Calculated properties

formula, space group, system, theory, remark, result, experiment
ordered AgAlS1.5Se0.5, C2, "Cl on the S site (site 1 of 2), 1 in 12", r²SCAN, -, a 11.93 Å; b 5.799 Å; c 5.925 Å; average nearest-neighbor distance at the 4-coordinate dopant site 2.997 Å; volume change per atom 2.210 %, -
W2Mo5, I4/mmm, "neutral Mo vacancy (next to 4 Mo and 4 W), 35-atom cell, W-rich", r²SCAN+D3(BJ), -, E_f 3.6 eV, -
Ti4RhPd(101) slab, P4/mmm, 11.6 Å film, r²SCAN, -, electron work function 3.3 eV, -
Co3Pd(100) slab, I4/mmm, 5.4 Å film, r²SCAN+rVV10, -, computed E_gap 0.0 eV, -
alpha-Sr2CrO4, -, -, GGA-PBEsol, -, magnetization M 0.3 μB/atom, -
RaAlO6I, P312, "neutral Al interstitial, 27-atom cell", TASK, doubtful: the cell's symmetry or starting geometry may have kept it from a lower structure, computed largest spacing between adjacent energy levels near the Fermi level 1.646 eV; computed occupied-unoccupied gap 0.000 eV, -
MgGeP2, I-42d, "As on the Ge site, 1 in 8", HSE, -, computed largest spacing between adjacent energy levels near the Fermi level 1.348 eV; computed occupied-unoccupied gap 0.000 eV, "undoped MgGeP2 (sphalerite, F-43m): band gap 2.0 eV"
ZrOTe, P4/nmm, "Se on the Te site, 1 in 8", HSE06+D3(BJ), doubtful: it includes the strain energy of another functional's geometry, substitution energy E_sub -0.7 eV, -
Pd5In6, C2/m, "Ag substituting for Pd (site 3 of 3), 1 in 15", r²SCAN, doubtful, substitution energy E_sub 1.1 eV, -
InAl2NAs2, P3m1, -, DFT-LDA, doubtful: it includes the strain energy of another functional's geometry, E_form -0.4 eV per atom, -
TiTa2Ge6(001) slab, C222, 13.5 Å film, r²SCAN, -, mean distance to the closest neighbouring atom 2.600 Å; slab thickness between the outermost nuclei 11.63 Å; shortest interatomic distance 2.561 Å, -
CaAgF3, R3c, -, SG4, -, computed largest spacing between adjacent energy levels near the Fermi level 2.264 eV; computed occupied-unoccupied gap 2.264 eV, -
Ca2CdSb2(001) slab, Pnma, 8.7 Å film, HSE03, doubtful: it includes the strain energy of another functional's geometry, γ_surf 0.6 J/m², -
Cu4Hf3Sn4, I-42m, "neutral Cu vacancy, 33-atom cell, from the pure elements", MACE-MPA-0+D3(BJ) (machine-learned potential), -, E_f 0.9 eV, -
Ca5InSi2, Fmmm, "neutral interstitial Si, 32-atom cell, from the pure elements", r²SCAN, -, E_f 0.5 eV, -
Fr2SnI4(100) slab, I4/mmm, 12.3 Å film, HSE12s, -, computed direct band gap 1.783 eV, -